Simulation summary

La₂YIn₃S₆ (C2/m, #12), +2.25% isotropic strain within the (010) plane by mBJ -> hole effective mass (harmonic mean over directions) 0.471 m0
C₄H₈N₂O₄ (C2/m, #12), shear strain of +2.4% between the [100] and [010] directions by OFR2 (remark: doubtful) -> hole effective mass (harmonic mean over directions) 5.794 m0
Sr₃Pb₂O₇ (I4/mmm, #139) by LAK (remark: doubtful) -> hole effective mass (harmonic mean over directions) 1.054 m0
AgCdPS₄ (I4̄, #82) by DFT-LDA -> hole effective mass (harmonic mean over directions) 0.732 m0
CaTl₂Se₂O₈ (R3̄m, #166) by vdW-DF-cx (remark: doubtful) -> hole effective mass (harmonic mean over directions) 2.318 m0
Sn₂CdO₃ (Pmn2₁, #31), in the unit cell of Sn₂MgO₃ by rev-vdW-DF2 -> hole effective mass (harmonic mean over directions) 0.434 m0
ilmenite-type ZnSnO3 (R-3), -1% uniaxial strain along [0001] by r2SCAN meta-GGA -> hole effective mass (harmonic mean over directions) 2.785 m0, strain-induced change in total energy 0.748 meV atom⁻¹, σ (uniaxial, tension positive) -1.902 GPa
2H-zinc(II) selenide, ε_[112̄0] = +3%, uniaxial by SOGGA11 -> hole effective mass (harmonic mean over directions) 0.310 m0, strain-induced change in total energy 3.911 meV atom⁻¹, σ (uniaxial, tension positive) 1.900 GPa; vs lab value: unstrained ZnSe (zincblende, F-43m): hole mass 0.6 m_e (300 K)
Al₂SbAsS₆Se₂ (P1, #1) by TASK (remark: doubtful) -> hole effective mass (harmonic mean over directions) 1.838 m0
CuGa₂PS₂ (I4̄m2, #119), ε_[001] = +1.5%, uniaxial by DFT (PBEsol) -> hole effective mass (harmonic mean over directions) 0.268 m0
2H-YCuO₂, +1.2% isotropic strain within the (101̄0) plane by LAK (remark: doubtful) -> hole effective mass (harmonic mean over directions) 3.926 m0
ordered Al₀.₅Ga₀.₅Se (Cm, #8) by r2SCAN+D3(BJ) -> hole effective mass (harmonic mean over directions) 0.403 m0
CsSiH (P2₁/m, #11) by r2SCAN meta-GGA -> hole effective mass (harmonic mean over directions) 0.975 m0
stannous oxide (Pmn2₁, #31) by rev-vdW-DF2 -> hole effective mass (harmonic mean over directions) 0.884 m0
TiRuAl₂ (F4̄3m, #216), (111) plane strained biaxially by +2.25%, remaining dimensions unchanged by vdW-DF-C09 -> hole effective mass (harmonic mean over directions) 0.626 m0
SrSnSe₂ (Pmc2₁, #26) by r2SCAN meta-GGA -> hole effective mass (harmonic mean over directions) 0.141 m0